{"compound": "S vacancy plus H close to the interface between amorphous Al₂O₃ and a MoS₂ monolayer", "system": "1.5 Å from interface 1 in monolayer MoS₂", "method": "r²SCAN+rVV10", "remark": "one site in one model; shallow levels aren't counted; the passivant doesn't stay bonded at the defect; its depth differs with its charge", "ground-state charge for an electron chemical potential at the VBM of monolayer MoS₂ [e]": 1, "stable charge state with the Fermi level at the conduction band minimum of monolayer MoS₂ [e]": -1}
{"compound": "molybdenum vacancy near the interface of amorphous SiO₂ on monolayer MoS₂", "system": "3.1 Å into monolayer MoS₂ from interface 2, site bonded to 6 S", "method": "TASK", "remark": "one site in one model; shallow levels aren't counted; includes a wider rearrangement of the stack; the carrier is trapped on other atoms nearby", "ground-state charge for an electron chemical potential at the VBM of monolayer MoS₂ [e]": 0.00, "stable charge state with the Fermi level at the conduction band minimum of monolayer MoS₂ [e]": -2}